Formula; Space group; Theory; Remark; Formation energy [eV per atom]
HfPdSi2; Pmma; SevenNet-l3i5 (machine-learned potential); -; -0.52
SnZn2Te3; I4/mmm; PBE+rVV10L; doubtful: it includes the strain energy of another functional's geometry; -0.18
Ta2WTiO8; Pm; LDA; doubtful: it includes the strain energy of another functional's geometry; -2.87
Bi2MgSnO6; P4/mmm; PBEsol+D3(BJ); doubtful: it includes the strain energy of another functional's geometry; -1.53
SiSn; F-43m; r²SCAN; doubtful: it includes the strain energy of another functional's geometry; 0.16
MgPtAs2; R3m; PBE; -; -0.11
ordered In0.5Al1.5Se3; Cm; LDA; doubtful: it includes the strain energy of another functional's geometry; -0.75
BiSbTe3; P2_1/m; PBE+D3(BJ); -; -0.18